Cu(111) (clean surface), reaction triazole → C2H2N3* + H* (by C-H scission; triazole = 1,2,4-triazole), 0.88 nm² supercell, gas pressure 10 Pa; transition-state theory on r2SCAN+rVV10 (remark: this method missed its lab check on sticking probabilities; with estimated vibrations); log10 of the prefactor of the reaction from the adsorbed state in s⁻¹ (250 °C) 12.5; log10 of the rate constant of the reaction from the adsorbed state in s⁻¹ (250 °C) 3.4
amorphous Al2O3 with 7.2×10¹⁴ OH/cm², reaction [C2H5O]* + Ru(EtCp)2 → EtCp* + [C2H5O]Ru(EtCp) (Ru(EtCp)2 = bis(ethylcyclopentadienyl)ruthenium) at a full inhibitor layer of ethanol (bound by EtOH + OH* → C2H5O* + H2O; 5.4 per nm²), 1.11 nm² supercell, gas pressure 10 Pa; transition-state theory on r2SCAN+rVV10 (remark: not checked against measurements; from a constrained structure, not a true saddle; one patch of a glass that a learned potential made; the slab has a lower form; with estimated vibrations); log10 of the prefactor of the reaction from the adsorbed state in s⁻¹ (250 °C) 11.9; log10 of the rate constant of the reaction from the adsorbed state in s⁻¹ (250 °C) -35.1
amorphous SiO2 with 4.1 OH per nm², reaction Mo(cht)(CO)3 → Mo(cht)(CO)2* + CO (Mo(cht)(CO)3 = tricarbonyl(cycloheptatriene)molybdenum) at a full inhibitor layer of trimethoxy(propyl)silane (bound by Si(nPr)(OMe)3 + H* → SiC5H13O2* + CH4O; 2.8 per nm²), 1.45 nm² cell, gas at 10 Pa; transition-state theory on r2SCAN+rVV10 (remark: not checked against measurements; a structure isn't fully relaxed; from a constrained structure, not a true saddle; one patch of a glass that a learned potential made; the slab has a lower form; with estimated vibrations); log10 of the prefactor of the reaction from the adsorbed state in s⁻¹ (250 °C) 12.8; log10 of the rate constant of the reaction from the adsorbed state in s⁻¹ (250 °C) -32.3
a-Si3N4 with 4.3 NH2/nm² and 4.3 NH/nm², reaction Ru(cymene)(chd) → Ru(cymene)* + chd (Ru(cymene)(chd) = (1,3-cyclohexadiene)(p-cymene)ruthenium), 1.16 nm² supercell, gas pressure 10 Pa; transition-state theory on r2SCAN+rVV10 (remark: this method missed its lab check on sticking probabilities; a lower path may exist; its edge-sharing tetrahedra may be unusually reactive; one patch of a glass that a learned potential made; the slab has a lower form; with estimated vibrations); log10 of the prefactor of the reaction from the adsorbed state in s⁻¹ (250 °C) 13.6; log10 of the rate constant of the reaction from the adsorbed state in s⁻¹ (250 °C) -15.1
amorphous HfO2 with 6.7 OH per nm², reaction O-H* + HfCl4 → O-HfCl3* + HCl at a full inhibitor layer of ethanol (bound by EtOH + OH* → C2H5O* + H2O; 5.9 per nm²), 1.19 nm² cell, gas at 10 Pa; transition-state theory on r2SCAN+rVV10 (remark: not checked against measurements; one patch of a glass that a learned potential made; with estimated vibrations); log10 of the prefactor of the reaction from the adsorbed state in s⁻¹ (250 °C) 11.4; log10 of the rate constant of the reaction from the adsorbed state in s⁻¹ (250 °C) -0.4
bare Ru(0001), reaction HfCp2Cl2 → C10H9Cl2Hf* + H* (by C-H scission; HfCp2Cl2 = dichlorobis(cyclopentadienyl)hafnium) at a full inhibitor layer of butanethiol (bound by BuSH → C4H9S* + ½ H2; 5.7 per nm²), 1.57 nm² cell, gas at 10 Pa; transition-state theory on r2SCAN+rVV10 (remark: not checked against measurements; a surface atom is drawn up, over an unknown barrier; from a constrained structure, not a true saddle; the inhibitors move aside, over an unknown barrier; with estimated vibrations); log10 of the prefactor of the reaction from the adsorbed state in s⁻¹ (250 °C) 12.2; log10 of the rate constant of the reaction from the adsorbed state in s⁻¹ (250 °C) -52.8
W(110) (clean surface), reaction [CH3O3S]* + MoCl5 → Cl* + [CH3O3S]MoCl4* at a full inhibitor layer of methanesulfonic acid (bound by MeSO3H → CH3SO3* + ½ H2; 6.1 per nm²), less one molecule per cell,, 1.48 nm² supercell, gas pressure 10 Pa; transition-state theory on r2SCAN+rVV10 (remark: not checked against measurements; the reference layer relaxed to a lower form; with estimated vibrations); log10 of the prefactor of the reaction from the adsorbed state in s⁻¹ (400 °C) 13.2; log10 of the rate constant of the reaction from the adsorbed state in s⁻¹ (400 °C) -3.6